Calculated properties

(110)-oriented monoclinic GaNbO4 surface (space group C2/m), t_film = 10.8 Å by r²SCAN -> ionization energy 7.5 eV
trigonal Sn3SSe5 (space group P31m), two-dimensional (2D) nanosheet, 2L by PBE0@PBE (remark: doubtful) -> ionization energy 7.0 eV
(110)-oriented orthorhombic SnSiO4 surface (space group C2221), t_film = 15.3 Å by HSE06@PBE -> ionization energy 9.7 eV
(11-20)-oriented trigonal PbSiC2 surface (space group P3m1), t_film = 5.1 Å by HSE06 -> ionization energy 5.0 eV
In2SeS (space group C2/m), sheet, 1 layer by PBE+D3(BJ) -> ionization energy 5.6 eV
orthorhombic SnGeSe2 (space group Pmc21), two-dimensional (2D) nanosheet, 1-layer slab by rev-vdW-DF2 (remark: doubtful) -> ionization energy 4.5 eV
ZnSiCS, film, in (11-20) orientation,, ca. 8 Å thick, in the ordered crystal's own setting, outermost S sites occupied by Te by HSE06@PBE -> ionization energy 5.0 eV
rhombohedral CNH6F (space group R3m), two-dimensional (2D) nanosheet, 2L by PBE+D3(BJ) (remark: doubtful) -> ionization energy 7.8 eV
(100)-oriented orthorhombic GeSiO4 surface (space group Pmn21), t_film = 5.6 Å by HSE06@PBE -> ionization energy 9.5 eV
(010)-oriented orthorhombic BiF3 surface (space group Pnma), t_film = 10.8 Å by PBEsol -> ionization energy 8.3 eV
SnSi3S4Se4, sheet by HSE06@PBE (remark: doubtful) -> ionization energy 6.5 eV
WMoS4, Se replacing S (next to 1 Mo and 2 W) in a sheet, sublattice concentration 1/24 by PBE (remark: doubtful) -> ionization energy 5.7 eV
(100)-oriented monoclinic SnGeSi surface (space group C2/m), d_slab = 6.2 Å, hydrogen termination by PBEsol -> ionization energy 4.7 eV
(010)-oriented orthorhombic LaTaO4 surface, t_film = 22.5 Å by PBE -> ionization energy 6.1 eV
AgNO2 (space group Imm2), sheet, 1 layer by r2SCAN+D4 -> ionization energy 6.5 eV
(0001)-oriented ilmenite-type MgSiO3 surface, t_film = 9.1 Å by PBE -> ionization energy 5.1 eV
monoclinic SnZrF6 (space group P2/c), two-dimensional (2D) nanosheet, 1-layer slab by LDA -> ionization energy 7.2 eV
α-MoTe2, two-dimensional (2D) nanosheet, 3L by optB88-vdW -> ionization energy 5.0 eV [experiment: MoTe2 (P63/mmc): ionisation energy 4.9 eV ((0001) face, photoemission)]
hexagonal InS (space group P63/mmc), two-dimensional (2D) nanosheet, 1-layer slab by HSE06@PBE -> ionization energy 6.9 eV
(010)-oriented monoclinic GaAlS3 surface (space group Cm), t_film = 3.6 Å by PBE+D3(BJ) -> ionization energy 5.4 eV
Hf3S5Se (space group R3), sheet, 2 layers by PBEsol -> ionization energy 6.2 eV
(010)-oriented monoclinic Ga3AlP2As2 surface (space group Cm), t_film = 3.9 Å by RPBE -> ionization energy 5.3 eV
ZrTiSn2S8, sheet by PBE -> ionization energy 6.5 eV
NaCl, film, in (110) orientation,, thickness ~8 Å, K replacing the outermost Na atoms by LAK -> ionization energy 6.0 eV
rhombohedral BiSbTe3 (space group R3m), two-dimensional (2D) nanosheet, 2L by PBEsol+D3(BJ) -> ionization energy 4.7 eV
(11-20)-oriented trigonal MgZnTe2 surface (space group P3m1), t_film = 8.9 Å by HSE06@PBE -> ionization energy 6.1 eV
SiO2, film, in (0001) orientation,, thickness ~13 Å, Se replacing the outermost O atoms by r2SCAN+rVV10 -> ionization energy 6.8 eV
(110)-oriented chalcopyrite MgSnAs2 surface, t_film = 10.8 Å by rSCAN -> ionization energy 5.5 eV
BaCl2, film, in (001) orientation,, ~9 Å thick by optB88-vdW -> ionization energy 7.1 eV
monoclinic BiSb5Te9 (space group Cm), two-dimensional (2D) nanosheet, 2L by PBE+D3(BJ) -> ionization energy 4.7 eV
TlBiTe2, film, in (11-20) orientation,, ~11 Å thick by r2SCAN+rVV10 -> ionization energy 4.4 eV
(10-10)-oriented 2H-SiC surface, d_slab = 13.3 Å, hydrogen termination by LDA -> ionization energy 5.1 eV